Computed values

Task: estimate the r2SCAN+rVV10 result for the reaction O-MoCl4* + MeOH → O-MoCl3(OMe)* + HCl (co-reactant's ligand exchange; following O-H* + MoCl5 → O-MoCl4* + HCl; the grafted Mo is bonded to one O of the surface) on α-cristobalite SiO₂(101) surface with a single-silanol density of 4.9 nm⁻² (surface supercell of 1.63 nm²).
Answer: new Mo-O bond length in the product 1.80 Å and new H-O bond length in the product 0.96 Å